Calculated properties

| Formula | System | Method | Remark | Net Rh growth per cycle (100 °C) [atoms/nm²] |
|---|---|---|---|---|
| thermal ALD of Rh on Rh(111) from [RhCl(CO)2]2, then HCOOH | doses: 10 Pa for 2 s then 100 Pa for 10 s, with 5 s purges | a mean-field microkinetic model on rev-vdW-DF2 (worse than guessing on published processes) | this model missed its lab check; the model has no sink for the precursor's carbon, so any that stays limits growth; no growth of Rh; that may be false, as this functional puts deposition too far uphill; not yet steady | 0.017 |